DFT results

- Cs2Mo4O13 in P-1: r²SCAN hole effective mass mh* at 13° from [010] 28 m₀
- trigonal Ga2Pd2ScY in No. 164: r²SCAN absorptive part of the interband relative permittivity at 3 eV 8.9, absorptive part of the interband relative permittivity at 5 eV 7.6
- tetragonal Al3Ni2Co in No. 123: r²SCAN absorptive part of the interband relative permittivity at 0.5 eV 18, absorptive part of the interband relative permittivity at 0.75 eV 10, absorptive part of the interband relative permittivity at 1 eV 8.7, absorptive part of the interband relative permittivity at 1.25 eV 9.8, absorptive part of the interband relative permittivity at 1.5 eV 9.8, absorptive part of the interband relative permittivity at 2 eV 8.4
- trigonal ordered Hf0.5Ti1.5C in No. 164: r²SCAN number of 5d electrons per hafnium atom in filled states 3.0, barycentre of the filled part of the Hf 5d band referenced to the Fermi energy -2.36 eV, number of 3d electrons per titanium atom in filled states 2.8, barycentre of the filled part of the Ti 3d band referenced to the Fermi energy -1.93 eV, number of 2p electrons per carbon atom in filled states 3.4, barycentre of the filled part of the C 2p band referenced to the Fermi energy -3.45 eV